{"formula": "CoFeGe2Sc", "sg": "I-4m2", "case": "(001) plane strained biaxially by -1.5%", "xc": "LDA", "volume per atom [Å³/atom]": 13.9}
{"formula": "Ge3SiO8", "sg": "Cmmm", "xc": "rigid-ion Morse (force field)", "volume per atom [Å³/atom]": 9.1}
{"formula": "Ag2MnSnSe4", "sg": "I-42m", "xc": "r2SCAN+rVV10", "volume per atom [Å³/atom]": 26.6}
{"formula": "AgAlSiO4", "sg": "I-4", "xc": "PBEsol", "volume per atom [Å³/atom]": 13.3}
{"formula": "PoSe8Te3", "sg": "C2", "xc": "HSE06+D3(BJ)", "volume per atom [Å³/atom]": 26.8}
{"formula": "P2Se", "sg": "P21/m", "case": "(001) plane strained biaxially by +1.5%", "xc": "HSE06+D3(BJ)", "volume per atom [Å³/atom]": 20.0}
{"formula": "La3YS6", "sg": "P3m1", "xc": "MACE-MPA-0 (machine-learned potential)", "volume per atom [Å³/atom]": 26.2}
{"formula": "Ga2Al5As5Bi2", "sg": "R3m", "xc": "PET-OMat-S (machine-learned potential)", "volume per atom [Å³/atom]": 26.1}
{"formula": "LaInSi2", "sg": "P-3m1", "xc": "MACE-MPA-0 (machine-learned potential)", "volume per atom [Å³/atom]": 23.6}
{"formula": "CuGaRhTi", "sg": "F-43m", "case": "(111) plane strained biaxially by +1.2%", "xc": "PBEsol", "volume per atom [Å³/atom]": 13.8}
{"formula": "AlGa2InN2P2", "sg": "Pm", "xc": "r2SCAN+rVV10+SOC", "volume per atom [Å³/atom]": 16.3}
{"formula": "B2NP", "sg": "I-42d", "case": "pressurized to 3 GPa", "xc": "PBEsol", "volume per atom [Å³/atom]": 8.4}
{"formula": "Cd5Se6Zn", "sg": "P31m", "xc": "PET-OMat-S (machine-learned potential)", "volume per atom [Å³/atom]": 28.8}
{"formula": "AuMoZn", "sg": "P4mm", "xc": "AM05", "volume per atom [Å³/atom]": 15.1}
{"formula": "Cl3H4NSn", "sg": "R3", "case": "pressurized to 1.5 GPa", "xc": "rVV10", "volume per atom [Å³/atom]": 18.1}
{"formula": "V7Ir", "sg": "I4/mmm", "xc": "HSE06", "volume per atom [Å³/atom]": 13.0}